DFT results

transition-state theory with Eckart tunneling on PBE0-D3(BJ)//ωB97X-D3(BJ) run on the gas-phase silylation Rh(CH2CHCH2)3 + Si2H6 → Rh(CH2CHCH2)2(SiH3) + SiH3CH2CHCH2 (remark: not checked against measurements) finished: common logarithm of the high-pressure limiting rate coefficient in cm³ molecule⁻¹ s⁻¹ at 100 °C = -21.0, common logarithm of the high-pressure limiting rate coefficient in cm³ molecule⁻¹ s⁻¹ at 200 °C = -19.8, common logarithm of the high-pressure limiting rate coefficient in cm³ molecule⁻¹ s⁻¹ at 300 °C = -19.0, common logarithm of the high-pressure limiting rate coefficient in cm³ molecule⁻¹ s⁻¹ at 400 °C = -18.4
rev-vdW-DF2 on r2SCAN+rVV10 geometries run on amorphous Si3N4, one He atom, at one cell's lowest site, centred 2.7 Å from the nearest atom of the undisturbed glass, closest contact He to N 2.72 Å (remark: not checked against measurements; a learned potential made the glass) finished: incorporation energy E_inc (free-gas reference, negative means bound) = 0.10 eV
rev-vdW-DF2 run on substitutional Zn at the Co site 4.1 Å below the Al/Co-terminated CoAl(110) surface finished: Δz of Zn from the topmost clean-surface atoms (positive outward) = -4.08 Å, Zn offset from the lattice site = 0.06 Å, Zn–Al nearest-neighbour distance = 2.52 Å, Zn–Co nearest-neighbour distance = 2.79 Å, Bader charge on Zn = -0.89 e, maximum host-atom displacement = 0.13 Å
r2SCAN ΔSCF run on bixbyite In2O3 in Ia-3, cubic, Au substituting for In, charge 0, on the In site with 6 O at 2.13 to 2.23 Å, atom: O with 1 Au at 1.99 Å and 3 In at 2.22 to 2.25 Å, 2.0 Å from the defect (remark: such values missed their lab check) finished: O 1s core-level shift relative to the perfect crystal = 0.59 eV, O 1s initial-state CLS vs. defect-free bulk = 0.85 eV, ΔEB(O 1s) due to final-state effects (vs. the pristine host) = -0.26 eV
RPBE//r2SCAN+rVV10 run on amorphous SiO2 with 4.1 OH per nm², etch step (*O)3Si(OH) + HBr(g) → (*O)3SiBr + H2O(g) (HBr replacing OH), at a site where one Si atom starts bonded to O at 1.59, O at 1.61, O at 1.64, O at 1.65 Å, 1.45 nm² cell (remark: not checked against measurements; one patch of a glass that a learned potential made; one site of one small amorphous model; the surface is metastable, as it has a lower form) finished: reactant adsorption energy before reaction (negative means binding) = -0.12 eV, net reaction energy including product desorption, relative to the separated reactants = 0.60 eV, reaction energy to the adsorbed products, referenced to the separated reactants, excluding desorption = 0.53 eV, product desorption energy = 0.06 eV
r2SCAN+rVV10 run on shorted metal-ferroelectric-metal structure of Pca2_1 ZrO2(111) with Ru(0001) as top and bottom electrodes, 4 cation planes thick, hcp Ru strained to fit the film, abrupt single-domain model, polarization counted from cubic fluorite, planes counted from the interface that the polarization points away from (remark: not checked against measurements) finished: out-of-plane polar cation–anion displacement δz in cation plane 1 = 0.18 Å, out-of-plane polar cation–anion displacement δz in cation plane 2 = 0.20 Å, out-of-plane polar cation–anion displacement δz in cation plane 3 = 0.19 Å, out-of-plane polar cation–anion displacement δz in cation plane 4 = 0.24 Å
LDA on r2SCAN+rVV10 geometries run on a free-standing (100) film of 6 cation layers cut from polar orthorhombic (Pca21) ZrO2, polar axis c, 1×2 cell, bare (remark: not checked against measurements) finished: specific surface energy (mean of both faces) = 1.74 J/m^2, energy with respect to the bulk monoclinic (P21/c) phase = 505.3 meV per cation, energy of the uncleaved crystal above the bulk monoclinic phase (space group P21/c) = 40.1 meV per cation, vacuum-level difference ΔE_vac between the two sides (absolute value) = 0.00 eV
harmonic transition-state theory on RPBE//rev-vdW-DF2 run on H loss from CH3OH* to give CH3O* and H* on the N-terminated (10-11) facet of epsilon-TaN finished: log10 of the forward rate constant in s⁻¹ at 200 °C = 10.3, log10 of the forward rate constant in s⁻¹ at 300 °C = 10.7, log10 of the forward rate constant in s⁻¹ at 400 °C = 10.9, log10 of the backward rate constant in site⁻¹ s⁻¹ at 300 °C and unit coverages = -2.9, log10 of the reactive sticking probability at 300 °C = 0.0